formula  symmetry  method  remark  energy of mixing from MgPd2Zn and MgAu2Zn in the I4/mmm structure [meV/atom]
ordered Mg<sub>1.5</sub>Zn<sub>1.5</sub>PdAu<sub>2</sub>  Imm2  optB88-vdW  doubtful: it includes the strain energy of another functional's geometry  3.755